{"compound": "amorphous SiO2 with 4.1 OH per nm²", "system": "reaction [C2H2N3]* + Hf(NMe2)4 → NMe2* + [C2H2N3]Hf(NMe2)3 (Hf(NMe2)4 = tetrakis(dimethylamido)hafnium) at a full inhibitor layer of 1,2,4-triazole (bound by triazole + OH* → C2H2N3* + H2O; 3.4 per nm²), 1.45 nm² cell", "method": "HSE06-D3(BJ)//r2SCAN+rVV10", "remark": "not checked against measurements; from a constrained structure, not a true saddle; one patch of a glass that a learned potential made; the slab has a lower form", "transition-state energy (relative to the separated reactants) [eV]": -0.09, "activation barrier (from the adsorbed state) [eV]": 0.89}